Calculated properties

We ran r2SCAN+DMFT at 600 K with a fixed double counting on CoRu8 in I4/mmm (remark: with mostly assumed scattering) and found that its κe(600 K) from paramagnetic DMFT is 129.0 W/m-K.
We ran r2SCAN+U with independent particles and HSE06's gap on La₂MgMnO₆ in #148 (gap: HSE06, wavelength: 193, thickness: 500) and found that its absorption coefficient at 193 nm is 45.10 per μm, its photovoltaic efficiency limit for an absorber thickness of 500 nm is 0.0 %, its high-frequency dielectric constant ε∞ in the independent-particle approximation is 4.79 and its Abbe number is 25.0.
We ran Boltzmann equation in r2SCAN on AgZn₂GaSe₄ in #121 and found that its relative coherence contribution to the lattice thermal conductivity at room temperature (BTE, r2SCAN) is 3.87 %, its r2SCAN Boltzmann-transport lattice thermal conductivity anisotropy (highest/lowest direction) at room temperature is 1.06, its 300 K lattice thermal conductivity (LTC) in the lowest-κ direction from r2SCAN Boltzmann transport calculations is 3.01 W/m-K, its average phonon linewidth-to-frequency ratio at room temperature from the Boltzmann transport equation with r2SCAN is 2.14 % and its avg. lattice thermal conductivity (LTC) at room temperature with the r2SCAN meta-GGA is 3.14 W/m-K.
We ran r2SCAN+rVV10 on Sc3InS6 in R3 and found that its volume per atom is 21.3 A^3/atom.
We ran r2SCAN+rVV10 on Y₃CuSnSe₇ in #173 and found that its ΔHf is -1.50 eV atom⁻¹.
When La₂B₄O₉ in #2 is calculated with r2SCAN meta-GGA, the ε∞ (r2SCAN) is 3.49.
When LaPt₂Si in #63 is calculated with r2SCAN meta-GGA, the volume per atom is 20.0 A^3/atom.
When Sc4C2As in Cmcm is calculated with r2SCAN meta-GGA, the visible light transmission (VLT) at 10 nm film thickness is 34 %, the Q_LSP (−ε′/ε″) at 633 nm is 0.00, the reflectivity at 633 nm is 40 %, the difference in reflectivity between polarization directions at a wavelength of 633 nm is 8 points, the ⟨ε2^inter⟩ (λ = 800–2500 nm) is 12.1 and the average 700–1350 nm optical absorption per particle volume for a small spherical nanoparticle in water is 4.0 μm² per μm³.